DFT-PBEsol predicts that ScAgIn2 in P4/mmm has a magnetization M of 0.0 μB/atom.